Computed values

Compound  Symmetry  Case  Functional  Remark  Result
HfTaSe2Te2  -  two-dimensional (2D) nanosheet, in the unit cell of HfVSe2Te2  DFT-PBE  -  mean nearest-neighbor separation 2.690 Å; height difference Δz between the highest and lowest atoms 3.494 Å; avg. NN distance at the Ta site (6 neighbors) 2.719 Å
SnSi2Ge3  Imm2  +2.4% (001) biaxial strain  DFT-PBE  -  energy difference ΔE with respect to the unstrained lattice 9.595 meV/atom; mean biaxial stress (tension positive) 2.575 GPa
TiCoSi  P-62m  -  DFT-PBE  doubtful: it includes the strain energy of another functional's geometry  ΔEf -0.77 eV atom⁻¹
Rb2MnTe2  Ibam  -0.75% biaxial strain in the (001) plane  PBEsol+U  -  largest local spin magnetic moment μ_spin 4.499 μB